According to r2SCAN+rVV10, a freestanding (-101)-oriented monoclinic ZrO2 (P21/c) thin film with a thickness of 8 cation layers (peroxo groups on both surfaces from 1 additional O per 35 Å² on each) (remark: not checked against measurements) has an interlayer spacing between cation layers 7 and 8 (numbered from the surface with the higher vacuum level) of 1.819 Å.
At the r2SCAN with semicore states level, an O atom (bonded to 1 In and 2 Ga at 1.83 to 2.13 Å) in melt-quenched amorphous InGaZnO4 (quench rate 3 K/ps) (defect-free, melt-quenched sample 1) (remark: such values missed their lab check; a learned potential made the glass) shows a ¹⁷O C_Q of 6.11 MHz.
At the PBEsol on rescaled r2SCAN geometries (VASP) level, Mo_Sc at the (111) APB in scandium trialuminide (Pm-3m) (R = 1/2[1-10]) (remark: not checked against measurements; the reference site may not be converged) shows a ΔE_seg (site adjacent to the fault plane, nearest position, negative = segregation favored) of -0.762 eV.
At the r2SCAN+rVV10 level, Cu_2/α-cristobalite SiO2(101) with 4.9 single Si–OH groups per nm² (unreacted on the surface) (remark: this method missed its lab check; may include a change of the surface itself) shows an energy of the heaped or upright form less the flat-lying form of -0.02 eV.
At the PBEsol on HSE06 geometries level, a substitutional Zn atom (ZnSi) in diamond cubic elemental silicon (Fd-3m) (charge -1, spin 1/2, about Cs symmetry, nucleus: Si with 4 Si at 2.36 to 2.37 Å, 3.81 Å from the atom with the most spin, mean of 2 alike) shows a net unpaired spin inside the atomic Voronoi polyhedron of 0.029 electrons.
At the PBEsol ΔSCF on r2SCAN+rVV10 geometries level, a Cl atom (bonded to Al, and to 2 Mo of the surface) of intact adsorbed AlMe2Cl on (110) surface of molybdenum with a 2×1 superstructure of oxygen in threefold hollows at half-monolayer coverage (at a coverage of 0.89/nm²) (remark: its lab check passed, but had no case like this; at best metastable, as a reacted form is lower) shows a Cl 2p3/2 core-level binding energy (CLBE, Fermi-level reference, aligned to one measured peak) of 199.20 eV.
According to r2SCAN+rVV10, a periodic (001) heterostructure of alternating B1-phase MgO and CaO layers (period: 1 + 1 cation planes, stress: zero, space group: P4/mmm) (remark: not checked against measurements) has a Ca effective coordination number of 6, a largest Ca displacement magnitude u_max from ideal positions of 0.00 Å and a largest O displacement magnitude u_max from ideal positions of 0.00 Å.
At the LAK on r2SCAN geometries level, Ge-doped GaN (P63mc, 1.39% of Ga sites substituted, 6.1×10²⁰ cm⁻³) (periodic neutral impurities, r2SCAN lattice of the undoped host, spin-orbit coupling neglected) (remark: the same calculation in HSE06 missed its lab check) shows a theoretical band gap change of the undoped host at the same electron concentration in a jellium background of -0.010 eV, an absorption-edge blueshift for the pristine host with as many added electrons and a uniform compensating background of 1.041 eV, an optical effective mass of the undoped host with the same number of electrons added in a jellium background of 0.373 m₀ and a bare plasma energy of the jellium-doped host at the same electron density of 1.50 eV.
At the hybrid DFT (HSE06) level, O interstitial in amorphous In-Zn-O (In:Zn = 5:1) (at a site where it relaxes in charge state 0 to a peroxide ion, with O–In bonds of 2.19, 2.20 and 2.64 Å on one O and 2.13 and 2.29 Å on the other) (remark: a learned potential made the glass; not checked against measurements, and a related check on crystals missed; one site in one model; includes a lasting rearrangement of the glass) shows a trap level Et − Ev (-2/0) of 1.70 eV.
At the a mean-field microkinetic model on rev-vdW-DF2 (worse than guessing on published processes) level, thermal ALD of Mo3Si on Si-terminated Mo3Si(110) from MoO2Cl2, then SiH4, then H2 (doses: 10 Pa for 2 s then 100 Pa for 10 s then 100 Pa for 10 s, with 5 s purges) (remark: this model missed its lab check; some by-products' volatility is assumed; saturation is unsure, as dense layers rebuild the surface; no growth of Mo3Si, with solid SiO2 favoured; that may be false, as this functional puts deposition too far uphill) shows a net Mo growth per cycle at 100 °C of 0.069 atoms/nm² and a net Si growth per cycle at 100 °C of 0.14 atoms/nm².
At the r2SCAN+rVV10 level, the reaction MoO2Cl2 → MoO2Cl* + Cl* at a full inhibitor layer of (dimethylamino)trimethylsilane (bound by SiMe3(NMe2) → SiC4H12N* + CH3*; 0.9 per nm²) on pristine amorphous Al2O3 (1.11 nm² surface unit cell) (remark: not checked against measurements; one patch of a glass that a learned potential made) shows a ΔE‡ relative to the separated reactants of -0.49 eV, an activation energy Ea referenced to the adsorbed state of 1.28 eV and an energy change of reaction from isolated reactants to adsorbed products of -1.30 eV.
According to r2SCAN+rVV10//rev-vdW-DF2, cyclo[CH2CH2CH2CHCH] on the Si termination of IrSi(011) (axis setting b < a < c) (remark: the same calculation in rev-vdW-DF2 missed its lab check) has an adsorption energy E_ads (negative = bound) of -1.45 eV and a formation energy ΔEf with respect to gaseous CH4 and H2 of 3.97 eV.
According to HISS, an undercoordinated Si site (three C neighbors, one dangling bond) to which F has been added near the boundary between SiO2 and the polar planes of 4H-SiC (0.8 Å from the SiO2/4H-SiC(0001) Si-face interface (interface 1), on the 4H-SiC side) (remark: one site in one model; shallow levels aren't counted; a lower structure may be missing) has a most stable charge state from the VBM to the CBM of 4H-SiC of 0.00 e.
At the rev-vdW-DF2 level, the H-transfer step from adsorbed HCN to the Rh(211) surface, HCN* → CN* + H* (remark: this method missed its lab check) shows a reaction barrier measured from the adsorbed reactant of 0.38 eV and a transition-state energy relative to the gas-phase reactant of -1.86 eV.
According to hybrid DFT (HSE06), Cr on Ga's site in CuAu-ordered GaAlAs2 (P-4m2) (an ordered alloy) (remark: this method missed its lab check) has a highest stable charge state of 1 e.
At the DFT (r2SCAN) level, wz-GaN with a cation-site B concentration of 16.7% (fully relaxed, single Ga40B8N48 SQS) (remark: not checked against measurements) shows an ε⊥^S (static, E ⊥ c) of 10.05 and an εzz (static, z ∥ c) at constant strain of 11.77.